We ran r2SCAN+rVV10 with HSE06 band edges on P4mm BaTiO3(110) on F-43m YPtSb(110) and found that its valence band offset E<sub>v</sub>(BaTiO<sub>3</sub>) − E<sub>v</sub>(YPtSb) is -3.58 eV and its conduction band offset E<sub>c</sub>(BaTiO<sub>3</sub>) − E<sub>c</sub>(YPtSb) is -0.93 eV.
We ran r2SCAN+rVV10 with HSE06 band edges on a monoclinic As<sub>2</sub>Se<sub>3</sub>(010)/monoclinic ZnWO<sub>4</sub>(110) junction and found that its valence band offset E<sub>v</sub>(As<sub>2</sub>Se<sub>3</sub>) − E<sub>v</sub>(ZnWO<sub>4</sub>) is 2.86 eV and its conduction band offset E<sub>c</sub>(As<sub>2</sub>Se<sub>3</sub>) − E<sub>c</sub>(ZnWO<sub>4</sub>) is 0.48 eV.